When Cs2Cu2AuBr6 (space group C2/m) is calculated with r2SCAN+rVV10, the bandwidth of hyperbolic dispersion is 0.31 eV and the interband ε2 averaged over 800–2500 nm is 2.4.

When Sr3Cu2Ga4 (space group C2/m) is calculated with r2SCAN, the bandwidth of hyperbolic dispersion is 0.00 eV and the interband ε2 averaged over 800–2500 nm is 36.

We ran r2SCAN on BaSr5Au4 (space group C2/m) and found that its bandwidth of hyperbolic dispersion is 0.00 eV and its interband ε2 averaged over 800–2500 nm is 34.

When Zr2Fe3Co (space group P63/mmc) is calculated with r2SCAN, the bandwidth of hyperbolic dispersion is 0.00 eV and the interband ε2 averaged over 800–2500 nm is 41.

When La3Cu2In3 (space group C2/m) is calculated with r2SCAN, the bandwidth of hyperbolic dispersion is 0.00 eV and the interband ε2 averaged over 800–2500 nm is 37.

When YAu2Zn (space group Pnma) is calculated with r2SCAN, the bandwidth of hyperbolic dispersion is 0.00 eV and the interband ε2 averaged over 800–2500 nm is 40.

When Au4In3Ga4 (space group Immm) is calculated with r2SCAN, the bandwidth of hyperbolic dispersion is 0.00 eV and the interband ε2 averaged over 800–2500 nm is 74.

We ran r2SCAN on Sr3Re2O9 (space group R-3m) and found that its bandwidth of hyperbolic dispersion is 0.00 eV and its interband ε2 averaged over 800–2500 nm is 7.3.

We ran r2SCAN on Ca2MgPd4Ge3 (space group P-4m2) and found that its bandwidth of hyperbolic dispersion is 0.00 eV and its interband ε2 averaged over 800–2500 nm is 35.

When NiRhIn2 (space group P4/mmm) is calculated with r2SCAN, the bandwidth of hyperbolic dispersion is 0.00 eV and the interband ε2 averaged over 800–2500 nm is 24.

When In3Sn2 (space group Immm) is calculated with r2SCAN, the bandwidth of hyperbolic dispersion is 0.00 eV and the interband ε2 averaged over 800–2500 nm is 42.

We ran r2SCAN on La4In2C (space group I41/amd) and found that its bandwidth of hyperbolic dispersion is 0.00 eV and its interband ε2 averaged over 800–2500 nm is 31.

We ran r2SCAN on SrCaPd4In2 (space group P-6m2) and found that its bandwidth of hyperbolic dispersion is 0.00 eV and its interband ε2 averaged over 800–2500 nm is 16.

When Ca3Pd4Al2 (space group C2/m) is calculated with r2SCAN, the bandwidth of hyperbolic dispersion is 0.00 eV and the interband ε2 averaged over 800–2500 nm is 31.

When Mg6PdSn2 (space group P-62m) is calculated with r2SCAN, the bandwidth of hyperbolic dispersion is 0.00 eV and the interband ε2 averaged over 800–2500 nm is 29.

When Mg5Pd6P (space group Cmmm) is calculated with r2SCAN, the bandwidth of hyperbolic dispersion is 0.00 eV and the interband ε2 averaged over 800–2500 nm is 33.